Calculated properties

crystal & case & theory & cubic anharmonic force as a percentage of the harmonic force at classical thermal displacements & four-phonon scattering as a percentage of all scattering of heat-carrying phonons & percentage of κ_lat carried by phonon coherences \\
\hline
chalcopyrite GaAlN₂ & 300 K & r2SCAN meta-GGA & 13 & 2 & 0.00 \\